DFT results

compound & case & theory & remark & result \\
\hline
Ru(Me-amd)2(CO)2 adsorbed on Ru(10-15) precovered with 17.7 Si per nm² & 1.69 nm² cell, Me-amd: N,N'-dimethylacetamidinate & rev-vdW-DF2 & the layer is metastable & net Bader charge of the adsorbate -0.53 e; change in work function due to adsorption -0.88 eV; highest harmonic vibrational frequency of the adsorbate 3069 cm^-1 \\
MoO2Cl2 adsorbed on Mo(110) precovered with 10.7 CO per nm² & 1.12 nm² cell & rev-vdW-DF2 & it may split as it lands & net Bader charge of the adsorbate -1.26 e; change in work function due to adsorption 0.12 eV; highest harmonic vibrational frequency of the adsorbate 584 cm^-1 \\
CH3O adsorbed on Al/Cu-terminated θ-CuAl2(101) & - & rev-vdW-DF2 & - & net Bader charge of the adsorbate -0.93 e; ΔΦ upon adsorption (1 adsorbate per 1.41 nm²) -0.39 eV; highest harmonic vibrational frequency of the adsorbate 3020 cm^-1 \\
IrCp adsorbed on Ir(111) precovered with 3.9 N per nm² & 1.03 nm² cell & rev-vdW-DF2 & - & net Bader charge of the adsorbate 0.61 e; change in work function due to adsorption -1.58 eV; highest harmonic vibrational frequency of the adsorbate 3159 cm^-1 \\
H(ads) on Mo3Si(110) (Si termination, PF3 precoverage 3.7 nm⁻²) & 1.35 nm² cell & rev-vdW-DF2 & - & net Bader charge of the adsorbate -0.28 e; change in work function due to adsorption 0.03 eV; highest harmonic vibrational frequency of the adsorbate 1791 cm^-1 \\
N2H4 on (111)-oriented rhodium with a preadsorbed MeCp density of 1.9 × 10¹⁴ cm⁻² & 1.57 nm² cell & rev-vdW-DF2 & - & net Bader charge of the adsorbate 0.16 e; change in work function due to adsorption -0.07 eV; highest harmonic vibrational frequency of the adsorbate 3386 cm^-1 \\